Calculated properties

According to r²SCAN, Cd2MgLi3Te3Br3 (space group No. 31) has a calculated direct gap E_g^dir of 1.82 eV. At the HSE level, H9O17N5 (space group No. 1) shows a calculated direct gap E_g^dir of 5.11 eV. According to r²SCAN, TiCrO5 (space group No. 62) has a calculated direct gap E_g^dir of 2.32 eV. At the HSE level, HgZnSn2P4 (space group I-4) shows a calculated direct gap E_g^dir of 1.06 eV, a calculated band gap with SOC of 1.02 eV, a theoretical density of 5.42 g cm⁻³ and a formation energy with respect to competing phases of 7 meV per atom. At the HSE level, OsC2O2IBr (space group Cc) shows a calculated direct gap E_g^dir of 3.31 eV and a calculated band gap with SOC of 2.88 eV. According to HSE, RbBS2 (space group No. 167) has a calculated direct gap E_g^dir of 3.86 eV and a calculated band gap with SOC of 3.85 eV. At the HSE level, Tl2MoO6 (space group Aea2) shows a calculated direct gap E_g^dir of 1.40 eV. According to HSE, Ta2Mo2O11 (space group R-3m) has a calculated direct gap E_g^dir of 4.06 eV and a calculated band gap with SOC of 3.94 eV.